Calculated properties

pristine (10-10) facet of Ru, ordered monolayer of the phosphonic acid C4H11O3P (R-PO(OH)2 → RPO3H* + ½ H2, R = butyl) by rev-vdW-DF2 (remark: this kind of calculation missed its lab check) -> most favorable packing density by energy per molecule (3.49 or 4.36) 4.36 molecules/nm²
H-capped Ge(111) (every first-layer Ge bearing a single H), ordered monolayer of the alkene C20H40 (Ge-H* + R-CH=CH2 → Ge-CH2CH2R*, R = octadecyl) by BEEF-vdW on rev-vdW-DF2 geometries (remark: this kind of calculation missed its lab check) -> most favorable packing density by energy per molecule (3.61 or 4.81) 4.81 molecules/nm²
pristine (110) facet of Ta, ordered monolayer of the phosphonic acid C18H39O3P (R-PO(OH)2 → RPO3* + H2, R = octadecyl) by optB88-vdW on rev-vdW-DF2 geometries (remark: this kind of calculation missed its lab check) -> surface coverage that minimizes the energy per molecule (out of 3.72, 4.35 and 5.21) 3.72 molecules/nm²
adsorbate-free AlN(10-10), ordered monolayer of C6H6O (R-OH → RO* + H*, R = phenyl, H* on a surface anion) by BEEF-vdW on rev-vdW-DF2 geometries (remark: this kind of calculation missed its lab check) -> surface coverage that minimizes the energy per molecule (out of 2.59, 3.24 and 4.32) 3.24 molecules/nm²
α-quartz SiO2(0001) with 9.7 geminal silanols per nm², ordered monolayer of the aminosilane C11H19NSi (O-H* + R-SiMe2(NMe2) → O-SiMe2R* + HNMe2, R = benzyl) by r2SCAN+rVV10 on rev-vdW-DF2 geometries (remark: this kind of calculation missed its lab check) -> surface coverage that minimizes the energy per molecule (out of 1.95, 2.44 and 3.25) 2.44 molecules/nm²